Calculated properties

formula & symmetry & system & functional & remark & result \\
\hline
AsCu3Se4 & I-42m & shear strain of +3% between the [110] and [001] directions & GGA-PBEsol & without LO-TO splitting & highest-frequency Γ mode without LO–TO splitting 226 cm⁻¹ \\
In4BiSb3 & I4mm & at 2 GPa & GGA-PBEsol & - & N(E) within ~0.2 eV of EF 0.304 states/eV per atom \\
CdRhF6 & R-3 & - & SCAN+rVV10 & doubtful: it includes the strain energy of another functional's geometry & formation enthalpy -2.03 eV per atom \\
ordered MgLaCuSi1.5Ge0.5 & C2 & - & GGA-PBEsol & - & ΘD (elastic) 379.1 K \\
pyrite-type N2Pd & - & - & LDA & doubtful: it includes the strain energy of another functional's geometry & formation enthalpy 0.17 eV per atom \\
Br3ClCsOV & P1 & - & r²SCAN & doubtful & electron effective mass m* 3.91 m_0 \\
CaCu2Ge2Sc & P-3m1 & - & LDA & - & formation enthalpy -0.63 eV per atom \\
ordered Ba0.5Ca0.5N2 & C2 & - & WC & without LO-TO splitting & highest-frequency Γ mode without LO–TO splitting 1547 cm⁻¹ \\
ordered Zn0.8Hg0.2Te & R3m & - & LDA & - & electron effective mass m* 0.06 m_0 \\
inverse perovskite OSnSr3 & - & - & r²SCAN & - & formation enthalpy -1.70 eV per atom \\
Br4CaInTl & Cm & - & rVV10 & doubtful: it includes the strain energy of another functional's geometry & formation enthalpy -1.55 eV per atom \\
Co2Ga2La & I4/mmm & - & HSE06 & - & cell volume per atom 17.2 A^3/atom \\